First-principles data

PBEsol ΔSCF on r2SCAN+rVV10 geometries predicts that a C atom (in C2H6AlO; bonded to 3 H and O) of the adsorbed product of the step O-AlMe2* + N2O → O-AlMe(OMe)* + N2 (earlier: AlMe3 monomer binds at O-H and loses Me as CH4) on α-cristobalite SiO2(101) with 4.9 single silanols per nm² (coverage 0.61 per nm²) (remark: not checked against measurements; the product may have lower forms) has a C 1s core-electron binding energy shift (ΔCEBE) relative to C attached to 3 H and Al in an isolated Al(CH3)3 molecule of 2.25 eV.